Compound; Symmetry; Case; Functional; Remark; Result
trigonal diniobium nitride; P-31m; Sc_{Nb} center; optB86b-vdW on r2SCAN geometries; not checked against measurements; dissolution energy of Sc with elemental bulk Sc and Nb as reference states -0.70 eV
amorphous phase of In-Ga-Zn-O with 2:1:2 cation stoichiometry; -; "O atom (bonded to 1 In, 2 Ga and 1 Zn; 2.93 Å from the defect) at an O vacancy holding two H (charge +2; as one H on metal and a hydroxyl; the missing O was bonded to 1 In, 1 Ga and 1 Zn; nearest metals Ga at 1.7 Å, In at 2.3 Å, Zn at 2.4 Å, In at 3.3 Å and Zn at 3.4 Å)"; LAK on r2SCAN geometries; "such values missed their lab check; a learned potential made the glass"; oxygen-17 quadrupolar coupling C_Q 1.26 MHz
Si solute at the Σ9 (114)[1-10] STGB in fcc Rh; -; replacing Rh, 0.82 solute atoms per nm²; LAK + Landauer transport; "the same calculation in r2SCAN missed its lab check on pure metals' clean boundaries; may not be converged"; "solute-induced increase in specific grain boundary resistance 0.014 fΩ m²; specific resistance 0.413 fΩ m²; average electron reflection coefficient 49.7 %; area-normalized Landauer conductance 1.204 ×10¹⁵ S/m²"
saddle point for the gas-phase RuF5 + HCl → RuClF4 + HF protonolysis reaction; -; quartet state; ωB97X-D3(BJ); -; "H···F separation in the nascent bond 1.32 angstrom; Mayer bond order of the forming H-F bond 0.28"